Simulation summary

Compound; Method; Result; expt.
tetragonal PtS (100)/InSe (0001) [P63/mmc] stack, lattice match 2; r2SCAN+rVV10 with HSE06 band edges; "band offset VBM(PtS) − VBM(InSe) 1.09 eV; band offset CBM(PtS) − CBM(InSe) 1.54 eV"; -
rhombohedral Ba3V2O8 (0001)/orthorhombic Ta3N5 (110) stack; r2SCAN+rVV10 with HSE06 band edges; "band offset VBM(Ba3V2O8) − VBM(Ta3N5) -2.80 eV; band offset CBM(Ba3V2O8) − CBM(Ta3N5) 0.310 eV"; -
cubic KCl (100)/tetragonal HfGeO4 (001) stack; r2SCAN+rVV10 with HSE06 band edges; "band offset VBM(KCl) − VBM(HfGeO4) 0.799 eV; band offset CBM(KCl) − CBM(HfGeO4) 1.15 eV"; -
hexagonal MoS2 (0001)/cubic PbTe (111) stack, lattice match 2; r2SCAN+rVV10 with HSE06 band edges; "band offset VBM(MoS2) − VBM(PbTe) -0.940 eV; band offset CBM(MoS2) − CBM(PbTe) 0.121 eV"; -
hexagonal GaN (11-20)/cubic ZnS (100) stack; r2SCAN+rVV10 with HSE06 band edges; "band offset VBM(GaN) − VBM(ZnS) 0.265 eV; band offset CBM(GaN) − CBM(ZnS) 0.0604 eV"; -
rhombohedral AgInO2 (01-12)/cubic SrS (100) stack; r2SCAN+rVV10 with HSE06 band edges; "band offset VBM(AgInO2) − VBM(SrS) -0.107 eV; band offset CBM(AgInO2) − CBM(SrS) -1.91 eV"; -
Fm-3m NaBr(100) on Fm-3m AgBr(100); r2SCAN+rVV10 with HSE06 band edges; "band offset VBM(NaBr) − VBM(AgBr) -1.35 eV; band offset CBM(NaBr) − CBM(AgBr) 2.05 eV"; -
tetragonal HfO2 (001)/tetragonal Cu2ZnSnS4 (001) stack, lattice match 2; r2SCAN+rVV10 with HSE06 band edges; band offset VBM(HfO2) − VBM(Cu2ZnSnS4) -4.02 eV; -
monoclinic SrBi2O4 (100)/hexagonal BeO (10-10) stack, lattice match 2; r2SCAN+rVV10 with HSE06 band edges; "band offset VBM(SrBi2O4) − VBM(BeO) 1.62 eV; band offset CBM(SrBi2O4) − CBM(BeO) -4.44 eV"; -
orthorhombic InS (100)/orthorhombic Ta3N5 (001) stack; r2SCAN+rVV10 with HSE06 band edges; "band offset VBM(InS) − VBM(Ta3N5) -1.85 eV; band offset CBM(InS) − CBM(Ta3N5) -2.20 eV"; -
orthorhombic Ag3PS4 (010)/cubic BaF2 (111) stack; r2SCAN+rVV10 with HSE06 band edges; "band offset VBM(Ag3PS4) − VBM(BaF2) 3.31 eV; band offset CBM(Ag3PS4) − CBM(BaF2) -3.23 eV"; -
P-3m1 BaMg2Sb2(0001) on P4mm BaTiO3(100); r2SCAN+rVV10 with HSE06 band edges; "band offset VBM(BaMg2Sb2) − VBM(BaTiO3) 3.28 eV; band offset CBM(BaMg2Sb2) − CBM(BaTiO3) 1.16 eV"; -
cubic In2O3 (100)/cubic MgSc2S4 (100) stack; r2SCAN+rVV10 with HSE06 band edges; "band offset VBM(In2O3) − VBM(MgSc2S4) -1.18 eV; band offset CBM(In2O3) − CBM(MgSc2S4) -1.19 eV"; -
hexagonal MoSe2 (0001)/trigonal SnS2 (0001) stack; r2SCAN+rVV10 with HSE06 band edges; "band offset VBM(MoSe2) − VBM(SnS2) 2.03 eV; band offset CBM(MoSe2) − CBM(SnS2) 1.15 eV"; -
cubic Ge (100)/cubic Si (100) stack, lattice match 2; r2SCAN+rVV10 with HSE06 band edges; "band offset VBM(Ge) − VBM(Si) 0.822 eV; band offset CBM(Ge) − CBM(Si) 0.377 eV"; the interface of Si with Ge: valence band offset 0.2 eV (Ge's edge is the higher, (111) face, thin Ge overlayer on (111) Si, varies with sample preparation, probably not pseudomorphic, photoemission spectroscopy), conduction band offset 0.05 eV (in size, (001) face, Ge deposited by CVD on (001) Si, probably not pseudomorphic, reverse-bias capacitance)
cubic La2O3 (110)/cubic SrTiO3 (110) stack; r2SCAN+rVV10 with HSE06 band edges; "band offset VBM(La2O3) − VBM(SrTiO3) -0.121 eV; band offset CBM(La2O3) − CBM(SrTiO3) 1.45 eV"; -